Calculated properties

Nb$_4$VC$_2$N$_3$ (space group P-6m2, hexagonal); DFT (LDA) (remark: doubtful: it includes the strain energy of another functional's geometry); formation enthalpy -1.03 eV per atom
CdZn3O4 (space group Cm); MACE-MPA-0 (machine-learned potential); formation enthalpy -1.44 eV per atom
Mg$_3$ZnS$_4$ (space group Cmmm, orthorhombic); SevenNet-0 (machine-learned potential); formation enthalpy -1.18 eV per atom
MgGeO$_2$ (space group Pmn2$_1$, orthorhombic); SevenNet-0 (machine-learned potential) (remark: doubtful: it relaxed to a cell whose proportions differ from the given one's by over 8%); formation enthalpy -1.76 eV per atom
AlBSb$_2$ (space group R3m, rhombohedral); MACE-MPA-0 (machine-learned potential); formation enthalpy 0.27 eV per atom
SnV$_3$Ge$_4$ (space group P-43m, cubic); PBE+rVV10L; formation enthalpy 0.76 eV per atom
TiVO$_4$ (space group Pmn2$_1$, orthorhombic); DFT-PBEsol; formation enthalpy -2.79 eV per atom
platinum diselenide (PtSe$_2$) (space group Pa-3, cubic); DFT (LDA); formation enthalpy -0.26 eV per atom
TaNb$_3$C$_4$ (space group Pm-3m, cubic); SevenNet-0 (machine-learned potential); formation enthalpy -0.56 eV per atom
W3MoSe2Te6 (space group Pm); DFT (LDA) (remark: doubtful: it includes the strain energy of another functional's geometry); formation enthalpy -0.19 eV per atom
Na$_5$MnO$_4$ (space group Pmn2$_1$, orthorhombic), spins ferromagnetic; PW91 (remark: doubtful: it includes the strain energy of another functional's geometry); formation enthalpy -1.46 eV per atom
Mg3P2 (space group P-3m1); r²SCAN+D3(BJ); formation enthalpy -0.80 eV per atom [experimental value: Mg3P2 (Ia-3): formation enthalpy = -464.6 kJ/mol (298 K, relative to white phosphorus)]